Computed values

Task: estimate the PBEsol result for a (1 1 0) slab of zincblende Sn0.5Ge0.5 (film thickness: 4.3 Å, termination: H).
Answer: surface energy relative to the bulk and H2 molecules 0.412 J/m²

Q: What does PBE give for a neutral Ni vacancy in Ni2AsSb [P-6m2] (32-atom cell)?
A: The density of states within about 0.4 eV of the Fermi level is 0.576 states/eV per atom.

Q: What does AM05 give for InGa2As3 [I-4m2] (remark: doubtful: so small a gap may close between the k-points)?
A: The theoretical band gap is 0.0 eV.

Task: estimate the PET-MAD-S 1.6 (machine-learned potential) result for SnGeSi8C10 [Pm].
Answer: formation energy -0.1 eV per atom

Task: estimate the PBE result for monoclinic MoNW [#10].
Answer: lattice constant a 5.025 Å, lattice constant b 2.893 Å, lattice constant c 5.291 Å, density 13.38 g/cm³, mean distance to the nearest neighbour 2.154 Å and β of the conventional cell 108.5 °

Q: What does PBEsol give for bromine on the sulfur site (Br_S) (3-fold site) in tetragonal AlMo4S8 [#119] (1 out of 16)?
A: The density of states within about 0.4 eV of the Fermi level is 0.475 states/eV per atom.

Task: estimate the PBEsol result for trigonal ordered GaP0.5As0.5 [#156].
Answer: lattice constant a 3.909 Å and lattice constant c 6.446 Å

Task: estimate the HSE06@PBE result for a (0 0 1) slab of MgO (slab thickness = 6.2 Å).
Answer: electron affinity 1.4 eV
In experiments on MgO (Fm-3m), the electron affinity is 1 eV.

Q: What does vdW-DF2 give for a 2D form of trigonal HfSeTe [#156] (layer number N = 1)?
A: The density of states within about 0.2 eV of the Fermi level is 0.183 states/eV per atom.

Q: What does rSCAN give for Pd?
A: The density of states within about 0.2 eV of the Fermi level is 2.112 states/eV per atom and the mean Fermi velocity is 2.832 10⁵ m/s.

Q: What does PBE give for molybdenum on the iron site (Mo_Fe) in trigonal Fe2Ni [#164] (1 out of 18) (remark: doubtful)?
A: The density of states within about 0.4 eV of the Fermi level is 1.208 states/eV per atom, the spin polarisation near the Fermi level is -47.39 %, the net spin moment of the cell is 46.58 μB and the largest spin moment on one atom is 2.558 μB.

Q: What does WC give for monoclinic ordered Li2Hf0.5Zr0.5O3 [#5]?
A: The theoretical band gap is 4.0 eV.

Task: estimate the PBEsol result for a neutral zinc vacancy (V_Zn) (site 3 of 3) in trigonal Cd3S5SeZn3 [#156] (supercell of 36 atoms) (remark: doubtful: the moment doesn't fit the electron count, so bands are partly filled on this k-mesh).
Answer: theoretical widest gap near the Fermi level 1.066 eV and theoretical gap between filled and empty levels 0.000 eV

Q: What does r2SCAN give for Sb substituting for S (3-fold site) in Ge3C2S2 [P3] (1 in 8)?
A: The lattice constant a is 9.909 Å, the lattice constant c is 3.295 Å, the mean distance from the doped site to its 3 nearest neighbours is 2.561 Å and the change in volume per atom is 2.626 %.

Task: estimate the r2SCAN result for tetragonal MnNi6Pt [#123].
Answer: net magnetic moment 1.1 μB per atom

Q: What does LAK give for germanium on the arsenic site (Ge_As) in rhombohedral ordered AlP0.5As0.5 [#160] (1 out of 7) (remark: doubtful: it includes the strain energy of another functional's geometry)?
A: The substitution energy is 2.5 eV.